Computed values

At the r2SCAN with HSE06 band edges level, the CdZnTe₂(110)/TiSi interface (remark: this method failed a lab check: a barrier's change between two contacts on one III–V crystal; this method failed a lab check: a barrier's change between two nitrides or other such compounds on Si or Ge) shows an electron barrier height of 0.388 eV and a hole barrier height of 1.09 eV.
At the r2SCAN+rVV10 with HSE06 band edges level, Cs(110)/Li₃N(101̄0) (remark: this method failed a lab check: a barrier's change between two metals on one substrate) shows an electron barrier height of 0.435 eV and a hole barrier height of 1.57 eV.
At the r2SCAN+rVV10 with HSE06 band edges level, monolayer WSi2N4 on V(100) (remark: this method failed a lab check: a barrier's change between two contacts, against spectra) shows an electron barrier height of 0.225 eV and a hole barrier height of 2.47 eV.
At the r2SCAN+rVV10 with HSE06 band edges level, Au(100)/La₂O₂S(0001) (remark: this method failed a lab check: a barrier's change between two metals on one substrate) shows an electron barrier height of 2.28 eV and a hole barrier height of 1.81 eV.
At the r2SCAN+rVV10 with HSE06 band edges level, TiN(001) on Y2O3(110) (bixbyite structure) shows an electron barrier height of 1.64 eV.
At the r2SCAN with HSE06 band edges level, the AlAs(001)/Ti interface (remark: this method failed a lab check: a barrier's change between two contacts on one III–V crystal; this method failed a lab check: a barrier's change between two nitrides or other such compounds on Si or Ge) shows an electron barrier height of 0.765 eV and a hole barrier height of 1.23 eV.
At the r2SCAN+rVV10 with HSE06 band edges level, NiSi₂(110)/Ca₃AsN(100) (remark: this method failed a lab check: a barrier's change between two metals on one substrate) shows an electron barrier height of 1.66 eV and a hole barrier height of -0.0279 eV.
At the r2SCAN+rVV10 with HSE06 band edges level, YPd₃(111)/Ta₂O₅(100) (remark: this method failed a lab check: a barrier's change between two metals on one substrate) shows an electron barrier height of 0.419 eV and a hole barrier height of 4.27 eV.
According to r2SCAN+rVV10 with HSE06 band edges, I41/amd YSi2(001) on Fddd Sc2Se3(001) (remark: this method failed a lab check: a barrier's change between two metals on one substrate) has an electron barrier height of 0.322 eV and a hole barrier height of 0.928 eV.
At the r2SCAN+rVV10 with HSE06 band edges level, Hf₃Ge₂(110)/ScAl₃N₄(010) [wurtzite (11-20)] (remark: this method failed a lab check: a barrier's change between two metals on one substrate) shows an electron barrier height of 1.99 eV and a hole barrier height of 3.05 eV.
According to r2SCAN+rVV10 with HSE06 band edges, CoAl(110) on a ZrO₂(210) (polar orthorhombic hafnia type) substrate has an electron barrier height of 1.69 eV.
According to r2SCAN+rVV10 with HSE06 band edges, LaNi₂(100)/MgTe₂(100) (remark: this method failed a lab check: a barrier's change between two metals on one substrate) has an electron barrier height of 0.357 eV and a hole barrier height of 1.38 eV.